Simulation summary

| Formula | Symmetry | Theory | Result |
|---|---|---|---|
| CrTcO4Cl | P-1 | r²SCAN+U | conduction-band effective mass 11.00 m_0 |
| Na₄Pd₃RhO₈ | No. 12 | r²SCAN | unscreened plasma frequency 0.24 eV; r.m.s. Fermi speed 0.60 ×10⁵ m/s; ρλ 572 ×10⁻¹⁶ Ω m²; min. plasma freq. 0.13 eV; maximum plasma energy ħω_p 0.28 eV; product of bulk resistivity and mean free path (ρ0λ) along the optimal axis 421 ×10⁻¹⁶ Ω m² |
| BaSn2S3 | P21/m | r²SCAN+rVV10 | energy offset between the first and second valence bands 0.27 eV |
| La₄NiAg | No. 11 | r²SCAN | log-log slope of magnetic moment versus volume 6.98; bulk modulus under hydrostatic loading 31.7 GPa |